| formula | space group | case | method | theoretical maximum gap around the Fermi energy [eV] | theoretical energy separation between the highest filled and lowest empty states [eV] |
|---|---|---|---|---|---|
| ordered Ga0.4Al0.6Sb | No. 119 | - | HSE06 | 1.446 | 1.446 |
| O1-NiO2 | P-3m1 | P substituting for Ni, 1 in 9 | r2SCAN+rVV10 | 1.273 | 0.000 |